Computed values

MnBiSbTe$_{4}$ [R3m], two-dimensional crystal, thickness of 2 layers by DFT-LDA (remark: doubtful) => ionization potential (IP) 4.6 eV
Bi$_{2}$S$_{3}$, Sb$_{\mathrm{S}}$ center (3-fold site) in a sheet, on 1 of 18 sublattice sites by DFT-LDA (remark: doubtful) => ionization potential (IP) 5.6 eV
GaAlO$_{3}$ [R-3], (11-20) facet, thickness t = 9.9 Å by PBE0@PBE => ionization potential (IP) 8.8 eV
ordered Ge$_{0.2}$Si$_{0.8}$ [C2/m], (100) facet, hydrogen-terminated film, 16.9 Å thick by HSE06@PBE => ionization potential (IP) 5.0 eV
BiSbSeTe$_{2}$ [P2/m], two-dimensional crystal, thickness of 3 layers by r2SCAN meta-GGA => ionization potential (IP) 5.0 eV
HgZnO2 [P3m1], (11-20) surface, 5.1 Å film by PBE0+D3(BJ) => ionization potential (IP) 7.4 eV
Sn$_{2}$GeS$_{2}$Se$_{4}$ [Cm], two-dimensional crystal, 1-layer by HSE06@PBE (remark: doubtful) => ionization potential (IP) 6.2 eV
ordered Sb$_{2}$S$_{1.5}$Te$_{1.5}$ [Cm], two-dimensional crystal, 1-layer by HSE06@PBE (remark: doubtful) => ionization potential (IP) 5.3 eV
cubic AlAs, (110) facet, thickness t = 8.1 Å by HSE06@PBE => ionization potential (IP) 5.8 eV [experimental value: AlAs (F-43m): ionisation energy = 6 eV]
RbSbF$_{6}$ [R-3], (11-20) facet, thickness t = 7.7 Å by r2SCAN+D3(BJ)-ATM => ionization potential (IP) 10.2 eV
ordered InP$_{0.5}$As$_{0.5}$ [P3m1], (11-20) facet, thickness t = 4.2 Å by HSE06@PBE => ionization potential (IP) 5.8 eV
AlTaO$_{4}$ [C2/m], (100) facet, thickness t = 17.4 Å by DFT (PBEsol) => ionization potential (IP) 7.6 eV